First-principles data

Calculations on PdOsAs2Se2 (space group P21, #4) with r²SCAN, of the electrons alone, at long wavelengths yield a refractive index of 5.230 and a birefringence of 0.362. Calculations on PdTe (space group R-3m, #166) with r²SCAN+rVV10, from the Fermi surface yield a mean plasma frequency of 5.31 eV. With PBEsol, at 300 K with vibrations, we obtain for Ti3Mo2Ga3H (space group P63/mcm, #193) a volume at 300 K with vibrations by PBEsol of 14.11 Å³ per atom. With r²SCAN+rVV10, we obtain for Cs2LuAuI6 (space group Fm-3m, #225) a density-of-states mass of the electrons of 0.20 mₑ, an electron mass in the lightest direction of 0.21 mₑ, an electron mass in the heaviest direction of 0.21 mₑ, an electrons' distance to the next band at their edge of 2.08 eV, a density-of-states mass of the holes of 5.10 mₑ and a hole mass in the lightest direction of 0.62 mₑ. Calculations on LaRhH3 (space group P21/m, #11) with r²SCAN yield a density of 6.87 g/cm³, an energy above competing phases of -24 meV/atom and a cohesive energy of 3.93 eV/atom. Calculations on Cd2SbP2I (space group C2/c, #15) with r²SCAN+rVV10 yield a volume of 27.1 Å³ per atom. Calculations on Ba2AgF7 (space group P-1) with r²SCAN+rVV10 yield a computed least direct gap of 0.98 eV. With r²SCAN+rVV10, we obtain for HgReO4 (space group P-1) a density-of-states mass of the electrons of 1.87 mₑ, an electron mass in the lightest direction of 0.81 mₑ, an electron mass in the heaviest direction of 4.91 mₑ, an electrons' distance to the next band at their edge of 0.92 eV, a density-of-states mass of the holes of 1.40 mₑ and a hole mass in the lightest direction of 0.90 mₑ.